DFT results

The (001) surface of osbornite (TiN) (14.9 Å thick film) was studied in WC (remark: doubtful: it includes the strain energy of another functional's geometry), where its surface formation energy equals 1.58 J/m2.

the (101) defect stannite ZnIn2Se4 surface (I-42m) (15.7 Å thick film) was studied in PBE, where its surface formation energy equals 0.41 J/m2.

Within optB88-vdW, the (110) tetragonal Ba2Te3 surface (I4_1md) (4.7 Å thick film) (remark: doubtful: it includes the strain energy of another functional's geometry) is found to have a surface formation energy of 0.41 J/m2.

the (110) orthorhombic Fe5PtNi4 surface (Pmmm) (8.4 Å thick film) was studied in r²SCAN (remark: doubtful: it includes the strain energy of another functional's geometry), where its surface formation energy equals 2.16 J/m2.

Within PET-OMat-S (machine-learned potential), the (001) tetragonal Ti5Te4 surface (I4/m) (3.7 Å thick film) is found to have a surface formation energy of 0.93 J/m2.

Within PET-OMAD-S (machine-learned potential), the (010) orthorhombic ordered Ta0.5Nb0.5 surface (Cmmm) (7.0 Å thick film) is found to have a surface formation energy of 2.30 J/m2.

the (001) orthorhombic MgGeO2 surface (Pnma) (5.0 Å thick film) was studied in r²SCAN, where its surface formation energy equals 0.49 J/m2.

Within PBEsol, the (100) orthorhombic PdNiGe2 surface (Pmn2_1) (5.3 Å thick film) (remark: doubtful: it includes the strain energy of another functional's geometry) is found to have a surface formation energy of 1.34 J/m2.

the (110) Heusler Ni2MgSn surface (6.5 Å thick film) was studied in r²SCAN, where its surface formation energy equals 1.16 J/m2.

Within PBEsol, the (010) surface of WMo (Imma) (6.7 Å film) is found to have a surface formation energy of 3.42 J/m2.

The (11-20) surface of SrMg2N2 (P-3m1) (3.6 Å film) was studied in PBE+D3(BJ) (remark: doubtful: it includes the strain energy of another functional's geometry), where its surface formation energy equals 1.65 J/m2.

Within revPBE, the (11-20) rhombohedral HgCdSTe surface (R3m) (8.7 Å thick film) (remark: doubtful: it includes the strain energy of another functional's geometry) is found to have a surface formation energy of 0.02 J/m2.

The (100) surface of SrPtGe3 (I4mm) (9.0 Å film) was studied in LDA (remark: doubtful: it includes the strain energy of another functional's geometry), where its surface formation energy equals 0.94 J/m2.

the (010) orthorhombic ordered Sc0.5Al0.5N surface (Pmmn) (6.5 Å thick film) was studied in LDA (remark: doubtful: it includes the strain energy of another functional's geometry), where its surface formation energy equals 1.38 J/m2.

Within PBEsol, the (11-20) trigonal ZnSiP2 surface (P3m1) (5.6 Å thick film) is found to have a surface formation energy of 0.70 J/m2.

the (100) monoclinic ordered PbSe0.8Te0.2 surface (C2/m) (12.6 Å thick film) was studied in WC (remark: doubtful: it includes the strain energy of another functional's geometry), where its surface formation energy equals 0.49 J/m2.

Within PET-MAD-S 1.6 (machine-learned potential), the (100) tetragonal Cd2ZnTe3 surface (I-4m2) (4.6 Å thick film) is found to have a surface formation energy of 0.25 J/m2.

the (100) monoclinic Pd2PtCo3O6 surface (C2/m) (9.8 Å thick film) was studied in PBEsol, where its surface formation energy equals 1.81 J/m2.

the (100) orthorhombic B3As2Sb surface (Imm2) (5.2 Å thick film) was studied in MACE-MPA-0 (machine-learned potential), where its surface formation energy equals 0.83 J/m2.

Within PBE, the (11-20) trigonal AlYO3 surface (P3m1) (8.3 Å thick film) (remark: doubtful: it includes the strain energy of another functional's geometry) is found to have a surface formation energy of 0.62 J/m2.

Within PBEsol, the (100) surface of löllingite (FeAs2) (13.1 Å thick film) (remark: doubtful) is found to have a surface formation energy of 2.38 J/m2.

the (001) orthorhombic Ta2TiC3 surface (Immm) (9.4 Å thick film) was studied in PET-MAD-S 1.6 (machine-learned potential), where its surface formation energy equals 3.87 J/m2.

The (001) surface of clausthalite (PbSe) (15.3 Å thick film) was studied in r²SCAN (remark: doubtful: it includes the strain energy of another functional's geometry), where its surface formation energy equals 0.24 J/m2.

Within LDA (VWN), the (110) surface of PtNiAl2 (Pmmm) (8.5 Å film) (remark: doubtful: it includes the strain energy of another functional's geometry) is found to have a surface formation energy of 1.60 J/m2.

Within PBEsol, the (001) monoclinic Co5Ni surface (P2/m) (12.0 Å thick film) is found to have a surface formation energy of 2.58 J/m2.

Within PBEsol, the (11-20) surface of 2H-LiNbS2 (P63/mmc) (8.3 Å film) is found to have a surface formation energy of 1.74 J/m2.

the (11-20) trigonal Cd2HgS2Se surface (P3m1) (4.3 Å thick film) was studied in PET-OMAD-S (machine-learned potential), where its surface formation energy equals 0.27 J/m2.

the (10-10) rhombohedral ordered Hf0.5Zr0.5C surface (R-3m) (3.8 Å thick film) was studied in PET-OMat-S (machine-learned potential), where its surface formation energy equals 2.67 J/m2.

Within PBE, the (100) tetragonal In3P2Sb surface (I-4m2) (6.5 Å thick film) (remark: doubtful: it includes the strain energy of another functional's geometry) is found to have a surface formation energy of 0.49 J/m2.

The (010) surface of CoFe (P21/m) (5.9 Å film) was studied in PBEsol, where its surface formation energy equals 2.69 J/m2.

When Pb (Fm-3m) is measured, the mean surface energy is 0.61 J/m². the (0001) hcp Pb surface (8.7 Å thick film) was studied in PBEsol, where its surface formation energy equals 0.43 J/m2.

Within MEAM (force field), the (110) surface of B2 TiCo (Pm-3m) (4.2 Å film) is found to have a surface formation energy of 2.53 J/m2.